Simulation summary

According to r2SCAN+SOC, Mg3Pb12Te2S10Se3 in Cm (middle pair) (remark: doubtful: it includes the strain energy of another functional's geometry) has an E_int of the pair (< 0 for attraction) of -0.064 eV.
At the DFT-LDA level, Ca₃Mn₆S₂I₁₆ in P1, No. 1 (distant dopant pair) (remark: doubtful: it includes the strain energy of another functional's geometry) shows an E_int of the pair (< 0 for attraction) of -0.152 eV.
At the HSE06 hybrid DFT level, Ga₂Al₅SiP₂Sb₆ in Cm, No. 8 (intermediate pair) (remark: doubtful: it includes the strain energy of another functional's geometry) shows an E_int of the pair (< 0 for attraction) of -0.149 eV.
At the DFT-LDA level, Ga₅SnP₂As₂Sb₂ in P1, No. 1 (near configuration) (remark: doubtful: it includes the strain energy of another functional's geometry) shows an E_int of the pair (< 0 for attraction) of -0.062 eV.
According to PET-OMat-S (machine-learned potential), Nb₂Sb₁₂Te₂₁ in P1, No. 1 (near configuration) (remark: doubtful: it includes the strain energy of another functional's geometry) has an E_int of the pair (< 0 for attraction) of 0.105 eV.
At the DFT (PBEsol) level, BaSr₅TiO₈ in Immm, No. 71 (distant dopant pair) shows an E_int of the pair (< 0 for attraction) of -0.054 eV.
According to MACE-MPA-0 (machine-learned potential), Ti₄Nb₄Mo₇Pb in Cmmm, No. 65 (intermediate pair) has an E_int of the pair (< 0 for attraction) of 0.078 eV.
According to r2SCAN+SOC, In₇PbO₁₂ in P1̄, No. 2 (distant dopant pair) (remark: doubtful: it includes the strain energy of another functional's geometry) has an E_int of the pair (< 0 for attraction) of -0.420 eV.
At the HISS level, Nb₅PdSe₈ in Pm, No. 6 (intermediate pair) (remark: doubtful: it includes the strain energy of another functional's geometry) shows an E_int of the pair (< 0 for attraction) of 0.468 eV.
At the DFT (PBEsol) level, Mg₅NiRh₅P in P1, No. 1 (distant dopant pair) (remark: doubtful: the reference from which the result counts may be unsound) shows an E_int of the pair (< 0 for attraction) of 0.097 eV.
According to DFT-LDA, Bi₂CN₁₇ in P1, No. 1 (intermediate pair) (remark: doubtful: it includes the strain energy of another functional's geometry) has an E_int of the pair (< 0 for attraction) of -0.923 eV.
According to HSE06 hybrid DFT, Ta₇MoSi₄ in C2, No. 5 (intermediate pair) (remark: doubtful: it includes the strain energy of another functional's geometry) has an E_int of the pair (< 0 for attraction) of -0.086 eV.
At the PET-MAD-S 1.6 (machine-learned potential) level, TaTi₇Ru₆Cu₂ in C2/m, No. 12 (distant dopant pair) shows an E_int of the pair (< 0 for attraction) of 0.115 eV.
At the DFT (PBEsol) level, Y₄IrSi₇ in Cmmm, No. 65 (near configuration) (remark: doubtful) shows an E_int of the pair (< 0 for attraction) of 2.889 eV.
At the DFT (PBEsol) level, Mg₂Zn₆S₂Te₅I in Cm, No. 8 (distant dopant pair) (remark: doubtful) shows an E_int of the pair (< 0 for attraction) of -0.568 eV.
According to r2SCAN meta-GGA, Mg7BiTe8 in P-4m2 (far pair) (remark: doubtful: the cell, or its vacuum, may be too small for this result) has an E_int of the pair (< 0 for attraction) of -0.347 eV.
According to HSE06 hybrid DFT, Mg₄FePt₅Pd₄ in C2/m, No. 12 (near configuration) (remark: doubtful: it includes the strain energy of another functional's geometry) has an E_int of the pair (< 0 for attraction) of 0.285 eV.
According to DFT-LDA, As14In2Te19 in P1 (far pair) (remark: doubtful: it includes the strain energy of another functional's geometry) has an E_int of the pair (< 0 for attraction) of -0.245 eV.
According to PET-MAD-S 1.6 (machine-learned potential), Ir13AuRh2 in Pmma (middle pair) has an E_int of the pair (< 0 for attraction) of 0.051 eV.
At the DFT (PBEsol) level, LiSn7Se8 in Fmmm (close pair) (remark: doubtful: the k-mesh, or the interpolation on it, may be too coarse) shows an E_int of the pair (< 0 for attraction) of 0.206 eV.
According to PET-OMAD-S (machine-learned potential), Sc7TaAg4Zn4 in I4/mmm (middle pair) has an E_int of the pair (< 0 for attraction) of -0.054 eV.
According to DFT-LDA, Y₂₅Sb₅Se₁₈Cl₂ in P1, No. 1 (distant dopant pair) (remark: doubtful: it includes the strain energy of another functional's geometry) has an E_int of the pair (< 0 for attraction) of -0.210 eV.
At the PET-MAD-S 1.6 (machine-learned potential) level, Y₁₂Pb₂As₇Sb₇ in R3̄, No. 148 (distant dopant pair) shows an E_int of the pair (< 0 for attraction) of -0.007 eV.
At the DFT (PBEsol) level, Zn8CS7 in Cm (close pair) shows an E_int of the pair (< 0 for attraction) of -0.280 eV.
At the BEEF-vdW level, Pt₆NbAl₈ in Cm, No. 8 (near configuration) (remark: doubtful: it includes the strain energy of another functional's geometry) shows an E_int of the pair (< 0 for attraction) of -0.736 eV.
According to DFT (PBEsol), Cd₄AlZn₇S₁₂ in Cm, No. 8 (near configuration) (remark: doubtful: the reference from which the result counts may be unsound) has an E_int of the pair (< 0 for attraction) of 0.207 eV.
According to r2SCAN+SOC, Nb₉Ni₂Pt₁₆ in C2/m, No. 12 (intermediate pair) (remark: doubtful: it includes the strain energy of another functional's geometry) has an E_int of the pair (< 0 for attraction) of -0.049 eV.
According to PET-OMat-S (machine-learned potential), Mn₃Al₉Ga in C2/m, No. 12 (intermediate pair) has an E_int of the pair (< 0 for attraction) of 0.001 eV.
According to PET-MAD-S 1.6 (machine-learned potential), Sc₄B₇C in P6/mmm, No. 191 (distant dopant pair) has an E_int of the pair (< 0 for attraction) of 0.160 eV.
At the N12 level, Cd₃Zn₁₃Au₂Se₁₂Te₆ in Cm, No. 8 (intermediate pair) (remark: doubtful: it includes the strain energy of another functional's geometry) shows an E_int of the pair (< 0 for attraction) of -0.162 eV.
At the MACE-MPA-0 (machine-learned potential) level, CdIn7P4As3Sb in P1 (far pair) (remark: doubtful: the cells may differ in a second way, such as a distortion that only some of them made, so their differences needn't come from the stated change) shows an E_int of the pair (< 0 for attraction) of 0.292 eV.
According to DFT (PBEsol), Ca₂Mg₂₅Sc₁₈Ru₉ in Cmmm, No. 65 (intermediate pair) (remark: doubtful) has an E_int of the pair (< 0 for attraction) of -0.107 eV.